Calculated properties

C<sub>18</sub>H<sub>19</sub>NO<sub>2</sub> in P-1, #2 was studied in r²SCAN + SOC, where its r²SCAN bandgap including SOC equals 3.39 eV.

Within r2SCAN meta-GGA, ordered SnAs<sub>0.8</sub>P<sub>0.2</sub> in I4/mmm, #139 is found to have a volume-specific absorption cross-section σ<sub>abs</sub>/V of a small sphere in H₂O (400–700 nm) of 7.0 μm²/μm³ and a volume-specific absorption cross-section σ<sub>abs</sub>/V of a small sphere in H₂O (700–1350 nm) of 4.6 μm²/μm³.

Within r²SCAN shifted to the HSE06 gap, KScSiS<sub>4</sub> in P2<sub>1</sub>, #4 is found to have a n(589 nm) nearly ⊥ ab of 2.23, a refractive index along the b axis at 589 nm of 2.31 and an index of refraction at 3° to the a-axis for a wavelength of 589 nm of 2.38.

Ti<sub>4</sub>ZnSiN<sub>2</sub> in P-6m2, #187 was studied in r2SCAN meta-GGA, where its Ti 3d partial density of states at the Fermi level per eV per Ti atom equals 0.86, its Zn 3d partial density of states at the Fermi level per eV per Zn atom equals 0.030, its Si 3p partial density of states at the Fermi level per eV per Si atom equals 0.27 and its N 2p partial density of states at the Fermi level per eV per N atom equals 0.066.

Within r²SCAN+rVV10, InIrSe<sub>3</sub> in C2, #5 is found to have an average In Bader charge of 1.13 e, an average Ir Bader charge of 0.29 e and an average Se Bader charge of -0.47 e.

CoSbTe in P213 was studied in HSE06 hybrid DFT, where its theoretical band gap E<sub>g</sub> equals 0.85 eV.

BaHgNiF<sub>6</sub> in P-31c, #163 was studied in r²SCAN+U, where its size of the spin moment per nickel atom with spin-orbit interaction included equals 1.75 μ_B and its net μ<sub>spin</sub> (SOC) equals 2.00 μB per formula unit.

V3Cr2 in I4/mmm was studied in r2SCAN meta-GGA, where its number of electrons in occupied 3d states per V atom equals 3.9, its barycentre of the filled part of the V 3d band referenced to the Fermi energy equals -1.52 eV, its number of electrons in occupied 3d states per Cr atom equals 5.2 and its barycentre of the filled part of the Cr 3d band referenced to the Fermi energy equals -1.61 eV.

Within HSE06 hybrid DFT, Be2PuLiH8 in P-3 is found to have a theoretical band gap E<sub>g</sub> of 1.62 eV.

Within r²SCAN+rVV10, ordered In<sub>0.5</sub>Ga<sub>0.5</sub>Br<sub>2</sub> in P2/c, #13 is found to have an average In Bader charge of 0.77 e, an average Ga Bader charge of 1.41 e and an average Br Bader charge of -0.54 e.

Within r2SCAN meta-GGA, Ta<sub>3</sub>AsTe<sub>3</sub> in P6<sub>3</sub>/m, #176 is found to have a L* of 67, an a* coordinate in CIELAB color space of 0.00, a CIE 1976 b* coordinate of 0.00 and a C* value in CIELAB color space of 0.00.

Sr<sub>5</sub>CaAl<sub>2</sub>O<sub>8</sub>F<sub>2</sub> in Fmm2, #42 was studied in r²SCAN + SOC, where its valence-band spin-splitting energy equals 0.00 meV and its SOC-induced conduction-band spin splitting equals 0.00 meV.

Within r2SCAN meta-GGA, RbLiNp<sub>2</sub>S<sub>4</sub> in Cmcm, #63 is found to have a V<sub>zz</sub>(Rb) of -1.69 ×10²¹ V/m², a Rb quadrupolar asymmetry parameter η<sub>Q</sub> of 0.28, an abs(C<sub>Q</sub>) for Rb of 5.46 MHz, a highest ν<sub>NQR</sub>(Rb) of 2.76 MHz, a V<sub>zz</sub>(Li) of -0.069 ×10²¹ V/m² and a Li quadrupolar asymmetry parameter η<sub>Q</sub> of 0.10.

Within r2SCAN meta-GGA, YMg5Ni in Cmcm is found to have a number of electrons in occupied 4d states per Y atom of 2.7, a barycentre of the filled part of the Y 4d band referenced to the Fermi energy of -1.74 eV, a number of electrons in occupied 3d states per Ni atom of 9.1 and a barycentre of the filled part of the Ni 3d band referenced to the Fermi energy of -1.67 eV.

Within r2SCAN meta-GGA, Rb<sub>2</sub>Sb<sub>2</sub>OF<sub>10</sub> in P2<sub>1</sub>/c, #14 is found to have a B<sub>0</sub> of 16 GPa.

FrNaPbF<sub>6</sub> in P312, #149 was studied in r2SCAN meta-GGA, where its V/N equals 22.1 Å3/atom.

TiNi3Zn2 in P4/mmm was studied in r2SCAN meta-GGA, where its net magnetization equals 0.09 μB/atom.

Th2AsI2 in P-3m1 was studied in r²SCAN+rVV10, where its L* equals 60, its a* coordinate in CIELAB color space equals -1, its CIE 1976 b* coordinate equals 25 and its C* value in CIELAB color space equals 25.

Within r2SCAN meta-GGA, NpAsP in P4/nmm, #129 is found to have a V<sub>zz</sub>(As) of -26.6 ×10²¹ V/m², an As quadrupolar asymmetry parameter η<sub>Q</sub> of 0.00, an abs(C<sub>Q</sub>) for As of 200 MHz, a highest ν<sub>NQR</sub>(As) of 100 MHz, a V<sub>zz</sub>(P) of 2.92 ×10²¹ V/m² and a P quadrupolar asymmetry parameter η<sub>Q</sub> of 0.00.

TlNpSe2Cl in P21/m was studied in r²SCAN+rVV10, where its energy above hull (E<sub>hull</sub>) equals 64 meV atom⁻¹, its crystal binding energy relative to isolated atoms equals 4.22 eV/atom, its ρ equals 6.78 g/cm^3 and its formation energy with SOC equals -1.385 eV/atom.

Within r2SCAN meta-GGA, Y<sub>2</sub>Sc<sub>4</sub>Si<sub>3</sub>O<sub>2</sub> in I4/mmm, #139 is found to have a bare Drude plasma energy of 2.07 eV, a lowest unscreened intraband plasma energy over electric-field directions of 1.28 eV, an energy of the lowest plasmon mode of 9.53 eV, a total solar absorptance of an opaque surface of 56 %, a daylight transmittance of a 10 nm film of 33 % and a hyperbolic bandwidth of 0.00 eV.

Ba<sub>2</sub>(O<sub>2</sub>)F<sub>6</sub> in P-1, #2 was studied in r2SCAN meta-GGA, where its number of electrons in occupied 5p states per Ba atom equals 5.9, its centre of gravity of the occupied Ba 5p states with respect to the top of the valence band equals -8.65 eV, its number of electrons in occupied 2p states per O atom equals 3.5, its centre of gravity of the occupied O 2p states with respect to the top of the valence band equals -6.40 eV, its number of electrons in occupied 2p states per F atom equals 5.6 and its centre of gravity of the occupied F 2p states with respect to the top of the valence band equals -1.28 eV.

BiRh<sub>2</sub>O<sub>5</sub> in Pnma, #62 was studied in r2SCAN meta-GGA, where its ⟨V<sub>Bader</sub>⟩(Bi) equals 15.8 Å^3, its ⟨V<sub>Bader</sub>⟩(Rh) equals 11.4 Å^3 and its ⟨V<sub>Bader</sub>⟩(O) equals 10.6 Å^3.

TaRh3Al2 in P4/mmm was studied in r2SCAN meta-GGA, where its worst-axis ρ<sub>0λ</sub> equals 16.5 ×10⁻¹⁶ Ω m².